First-principles data

TaVH2Se4 (Pm, no. 6)
functional: r²SCAN+rVV10
volume: 16.1 Å³/atom

Mo2NiOsP2 (P-62m)
functional: r²SCAN
volume: 13.0 Å³/atom